First-principles data

When orthorhombic ordered Mg0.5Zn0.5Al2 (No. 47) is calculated with r2SCAN meta-GGA, the absorption of a small sphere in water (400 to 700 nm) is 3.9 μm²/μm³ and the absorption of a small sphere in water (700 to 1350 nm) is 1.2 μm²/μm³.
We ran r2SCAN+rVV10 on Cs3NaIn2Br6 (C2/m) and found that its electron mass (at 7° from a) is 0.55 m_e, its electron mass (along b) is 0.56 m_e and its electron mass (at 7° from the normal to the ab plane) is 1.0 m_e.
When tetragonal ZnIr4Ca2P3 (No. 115) is calculated with r2SCAN meta-GGA, the calculated band gap with spin-orbit coupling is 0.00 eV.
When CrTi3S6 (P-31c) is calculated with r2SCAN meta-GGA, the electrons per atom (filled shells, Cr 3d) is 4.8, the band centre from the Fermi level (filled shells, Cr 3d) is -2.71 eV, the electrons per atom (filled shells, Ti 3d) is 2.8, the band centre from the Fermi level (filled shells, Ti 3d) is -3.26 eV, the electrons per atom (filled shells, S 3p) is 4.6 and the band centre from the Fermi level (filled shells, S 3p) is -4.08 eV.
When monoclinic ordered Rb1.5K0.5AgAs (No. 6) is calculated with r2SCAN+rVV10, the volume is 31.3 Å³ per atom.
When trigonal ScCdLiCl6 (No. 163) is calculated with r2SCAN meta-GGA, the electron density of states mass is 19 m_e, the effective density of conduction states at 300 K is 2.1e+21 per cm³, the distance to the next conduction band is 0.00 eV, the hole mass is 5.1 m_e, the hole density of states mass is 7.6 m_e and the effective density of valence states at 300 K is 5.2e+20 per cm³.
When orthorhombic LaCaGe2 (No. 38) is calculated with r2SCAN meta-GGA, the unscreened plasma energy of free electrons is 2.80 eV, the least unscreened plasma energy over polarisations is 2.15 eV, the lowest plasmon is 12.92 eV, the sunlight absorbed by an opaque piece is 55 %, the daylight through a 10 nm film is 30 % and the width of hyperbolic range is 0.00 eV.
When rhombohedral Pu3InRb3S8 (No. 166) is calculated with r2SCAN+rVV10, the states at Fermi level with spin-orbit coupling is 0.68 per eV per atom.